DFT results

We ran DD-RSH-CAM on a gold interstitial (Au_i) in magnesium aluminate spinel (remark: a lower state may be missing; the carriers may be the host's own; a charge may not be stable; a further charge may be stable; this method missed its lab check) and found that its highest stable charge is 5 e.

When Sr on Ti's site in tetragonal BaTiO3 in P4mm is calculated with HSE06 (remark: the perfect host is probably unstable at 0 K; a further charge may be stable), the highest stable charge is 0.00 e and the lowest stable charge is -2 e.

We ran r2SCAN with HSE06 band edges on a calcium dopant on a boron site (Ca_B) in zincblende boron phosphide in F-43m, cubic (remark: this method missed its lab check) and found that its highest stable charge is 1 e and its lowest stable charge is -1 e.

We ran HSE06 on an iridium dopant on a magnesium site (Ir_Mg) in orthorhombic ordered Mg0.5Zn0.5O in Pmc21, orthorhombic (ordered alloy) (remark: a further charge may be stable) and found that its highest stable charge is 3 e.

We ran HSE06 on a nickel dopant on a germanium site (Ni_Ge) in triclinic ordered GeSe0.25S0.75 in P-1, triclinic (ordered alloy, Wyckoff position 2i, coordinated by 3 S at an average distance of 2.44 Å) (remark: this method missed its lab check) and found that its highest stable charge is 0.00 e and its lowest stable charge is -1 e.

We ran r2SCAN+rVV10 with HSE06 band edges on a bismuth dopant on a selenium site (Bi_Se) in tetragonal ordered Mg0.5Zn0.5Se in P-4m2, tetragonal (ordered alloy) (remark: a further charge may be stable; this method missed its lab check) and found that its highest stable charge is 3 e and its lowest stable charge is -1 e.

We ran r2SCAN with HSE06 band edges on a strontium dopant on an aluminum site (Sr_Al) in cubic ordered AlSb0.125As0.875 in F-43m, cubic (ordered alloy, 16e, As×4 at 2.48 Å on average) (remark: a further charge may be stable; this method missed its lab check) and found that its highest stable charge is 0.00 e and its lowest stable charge is -1 e.

We ran DD-RSH-CAM on a tin dopant on an arsenic site (Sn_As) in luzonite-type Ga0.75Al0.25As (ordered alloy) (remark: this method missed its lab check) and found that its highest stable charge is 1 e and its lowest stable charge is -1 e.

We ran DD-RSH-CAM on a rhodium dopant on a gallium site (Rh_Ga) in cubic ordered Ga0.75Al0.25P in P-43m, cubic (ordered alloy) (remark: a charge may not be stable) and found that its highest stable charge is 2 e and its lowest stable charge is -2 e.

We ran r2SCAN with HSE06 band edges on a phosphorus interstitial (P_i) in cubic ordered In0.25Al0.75As in P-43m, cubic (ordered alloy) (remark: a lower state may be missing; a further charge may be stable) and found that its highest stable charge is 1 e and its lowest stable charge is -1 e.

When a lithium interstitial (Li_i) in monoclinic ordered Sc0.125Al0.875N in Cm, monoclinic (ordered alloy) is calculated with HSE06 (remark: a lower state may be missing; a further charge may be stable; this method missed its lab check), the highest stable charge is 1 e and the lowest stable charge is 0.00 e.

We ran r2SCAN with HSE06 band edges on a boron dopant on an oxygen site (B_O) in B-niobium pentoxide in C2/c, monoclinic (occupying 8f with 2 Nb neighbours at an average 1.94 Å) (remark: a lower state may be missing; a further charge may be stable) and found that its highest stable charge is 5 e and its lowest stable charge is 3 e.

When a Bi dopant on an Al site in AlInP$_{2}$ in P-4m2, tetragonal is calculated with DD-RSH-CAM, the highest stable charge is 2 e.

We ran r2SCAN+rVV10 with HSE06 band edges on a hydrogen interstitial (H_i) in rhombohedral Bi3SbTe6 in R-3m, rhombohedral (ordered alloy) (remark: a lower state may be missing; this method missed its lab check) and found that its highest stable charge is 1 e and its lowest stable charge is -1 e.

When a lithium interstitial (Li_i) in cubic ordered ZnSe0.25S0.75 in P-43m, cubic (ordered alloy) is calculated with DD-RSH-CAM (remark: a lower state may be missing; this method missed its lab check), the highest stable charge is 1 e and the lowest stable charge is 0.00 e.

When a beryllium dopant on a lithium site (Be_Li) in LiNbO3-type lithium tantalate is calculated with DD-RSH-CAM (remark: a further charge may be stable; this method missed its lab check), the highest stable charge is 1 e and the lowest stable charge is 0.00 e.